Calculated properties

We ran B2GP-PLYP-D3(BJ)//ωB97X-D3(BJ) on the gas-phase dissociation SiCl3(NCO) → SiCl3 + NCO (remark: not checked against measurements) and found that its dissociation energy at 0 K is 5.16 eV. We ran HSE06-D3(BJ)//r2SCAN+rVV10 on the etch step (*O)3Si(CH3) + HF(g) + HF(g) → (*O)2SiF(CH3) + *OH + HF(g) (HF breaking the Si-O back bond, with a second HF as the proton's relay) on amorphous SiO2 with a surface Si-CH3 density of 4.1 nm⁻² (at the Si that starts bonded to O at 1.61, O at 1.64, O at 1.66 and C at 1.84 Å, whose 1.66 Å bond breaks, 1.45 nm² cell) (remark: not checked against measurements; one patch of a glass that a learned potential made; one site of one small amorphous model) and found that its pre-reaction coadsorption energy of the two molecules (negative values indicate binding) is -0.87 eV and its overall reaction energy at the best site identified (reactants and products both separated) is -1.81 eV. When the reaction 4/3 Al(C2H5)3(g) + NiCp(NO)(g) → NiAl(s) + 1/3 AlCp(g) + 2/3 CpH(g) + 4 C2H4(g) + 5/3 H2(g) + NO(g) is calculated with r2SCAN+rVV10//rev-vdW-DF2 (remark: this method missed its lab check, putting depositions too far uphill), the reaction energy from total electronic energies is 3.78 eV, the Gibbs free energy change at 200 °C for gaseous reactants and products each at 1 bar is -0.18 eV, the Gibbs free energy change at 300 °C for gaseous reactants and products each at 1 bar is -0.89 eV and the Gibbs free energy change at 400 °C for gaseous reactants and products each at 1 bar is -1.58 eV. When B1-phase AlN with In occupying 33.3% of cation sites (stress-free, one quasi-random Al32In16N48 cell) is calculated with r2SCAN+rVV10, the mean Al charge state from Bader partitioning, positive for electron loss is 2.52 e, the mean In charge state from Bader partitioning, positive for electron loss is 1.71 e and the mean N charge state from Bader partitioning, positive for electron loss is -2.25 e. When dissociative electron attachment to gas-phase MoF5Cl yielding F⁻ and MoF4Cl is calculated with B2GP-PLYP-D3(BJ)//ωB97X-D3(BJ) (remark: not checked against measurements), the thermodynamic energy threshold E_thr at 0 K is 0.13 eV. We ran PBEsol on rescaled r2SCAN geometries on a free-standing 0.94 nm thick (110) film of Rh (Fm-3m) (7 atomic layers) (remark: not checked against measurements) and found that its formation energy per atom relative to the parent bulk crystal at 0 K is 0.518 eV atom⁻¹ and its excess energy per unit nominal surface area at 0 K is 2.88 J/m^2. We ran scalar-relativistic r2SCAN on an isolated pair of neutral N and Kr atoms (lowest electronic state found, the interaction energy over the bare nuclei's repulsion) (remark: not checked against measurements) and found that its Coulomb screening factor for atoms 2.6 Å apart is 0.000180, its Coulomb screening factor for atoms 2.8 Å apart is 8.73e-05, its Coulomb screening factor for atoms 3 Å apart is 3.75e-05 and its Coulomb screening factor for atoms 3.25 Å apart is 8.39e-06. When the reaction GaCl* + F* + HCl(g) → GaCl2* + HF(g) at a top Ga atom (originally bonded to 5 F) on 5-coordinated surface site of GaF3 (01-12) (2.01 nm² cell) is calculated with rev-vdW-DF2//r2SCAN+rVV10 (remark: not checked against measurements; a state may be metastable), the ΔE of ligand uptake is 0.21 eV. We ran B3LYP-D4/C-PCM with no outer waters on aqueous [Sc(C2O4)(H2O)5]⁺ (capped trigonal prismatic, singlet, ligand bound by 2 carboxyl O; ligand, in any protonation state: oxalate) and found that its highest ν_harm is 3843 cm-1. We ran r2SCAN meta-GGA on substitutional magnesium on an tungsten site in a-WN (mean over sites) (remark: not checked against measurements; a learned potential made the glass) and found that its ΔE_sub, reference: bulk Mg, bulk W is -0.93 eV. When atomic O adsorbed on Al-terminated RuAl(100) precovered with 20.5 O per nm² (1.07 nm² cell) is calculated with RPBE//rev-vdW-DF2 (remark: the same calculation in rev-vdW-DF2 missed its lab check on clean surfaces; the surface itself rearranges; an adsorbed state may be short-lived; the layer has a lower arrangement that the search missed; may include a further rebuilding of the surface), the formation energy with H2O(g) and H2(g) as reference states is -0.66 eV and the ΔΔE_ads vs. clean surface (positive = weaker binding) is 0.16 eV. When the Si interstitial (Si_i) in zinc-blende InAs (F-43m, cubic) (charge +2, no free-carrier scattering, 1e20 defects/cm³) is calculated with PBEsol (partly with r2SCAN force constants) + T-matrix and Boltzmann transport (remark: the same calculation in r2SCAN missed its lab check on dopants that give free carriers; the defect's scattering is probably a little low; the host's gap nearly or wholly closes in this functional), the lattice thermal conductivity at 300 K with defect scattering from force-constant changes only (defect mass neglected) is 13.9 W m⁻¹ K⁻¹. We ran HSE06 hybrid DFT on Ru substituting for Hf (RuHf) in m-HfO2 (net spin 2 μB at charge +2 and 3 μB at charge +1) (remark: a lower electronic state was found; such values missed their lab check) and found that its ħω_eff, charge state q = +2, along the +2/+1 configuration coordinate is 32 meV, its structural relaxation energy of the q = +1 state from the atomic positions of the q = +2 state is 1.48 eV, its SHR in charge state +1, from the geometry of charge state +2 is 55, its ħω_eff, charge state q = +1, along the +2/+1 configuration coordinate is 23 meV and its full width at half maximum of the emission band at 0 K for electron capture at charge +2 is 0.55 eV. When orthorhombic Pd3S (Cmcm, orthorhombic) (r2SCAN structure, axes b < c < a) is calculated with r2SCAN + spin-orbit coupling, the Fermi velocity averaged over the Fermi surface is 4.67 ×10⁵ m/s. We ran PBE0-D3(BJ)//ωB97X-D3(BJ) on the gas-phase ion-pair formation e⁻ + CuCl(CNMe) → CuCl⁻ + CNMe⁺ + e⁻ (CNMe: methyl isocyanide) (remark: not checked against measurements) and found that its thermodynamic energy threshold E_thr at 0 K is 12.10 eV. When an O atom (bonded to 1 In and 3 Zn; 3.36 Å from the defect) at an O vacancy (charge +2; the missing O was bonded to 3 In and 1 Zn; nearest metals In at 2.0 Å, In at 2.2 Å, In at 2.6 Å, Zn at 2.8 Å and Zn at 2.9 Å) in a-In-Zn-O (cation ratio In:Zn = 1:3) is calculated with LAK on r2SCAN geometries (remark: such values missed their lab check; a learned potential made the glass; includes a lasting rearrangement of the glass), the C_Q(¹⁷O) is -2.84 MHz.